| crystal | system | theory | remark | saddle-point distance R(H···O) of the bond formed in the reaction [Å] | saddle-point distance R(Ti···O) of the bond formed in the reaction [Å] | TS bond length of the scissile O-H bond [Å] | TS bond length of the scissile Ti-O bond [Å] | lower bound on the imaginary frequency of the transition state [cm^-1] |
|---|---|---|---|---|---|---|---|---|
| α-cristobalite SiO2(101) surface with 4.9 single silanol groups/nm² | reaction Mg-O-H* + Ti(OMe)4 → Mg-O-Ti(OMe)3* + MeOH (next cycle's ligand exchange; following O-H* + MgCp2 → O-Mg(C5H5)* + CpH and then O-Mg(C5H5)* + H2O → O-Mg(OH)* + CpH; the grafted Mg is bonded to two O and one OH of the surface), simulation box cross-sectional area: 1.63 nm2 | r²SCAN+rVV10 | the starting surface has a lower form | 1.22 | 1.92 | 1.21 | 2.05 | 1008 |